First-principles data

Hf3ZnN in Cmcm, (010) surface | r²SCAN | specific surface energy 2.18 J m-2
W(110) surface | r2SCAN+rVV10 | specific surface energy 3.92 J m-2; vs lab value: W (Im-3m): mean surface energy = 2.8 J/m² (solid-vapor surface)
DyPdCu4 in F-43m, (100) surface | r²SCAN | specific surface energy 1.64 J m-2
Zr2Sn(111) surface in I4/mcm | r2SCAN+rVV10 | specific surface energy 1.82 J m-2